compound	case	functional	vacuum work function [eV]
tetrataenite (NiFe)	(110) surface plane, film 7.0 angstroms in thickness	DFT (PBEsol)	4.71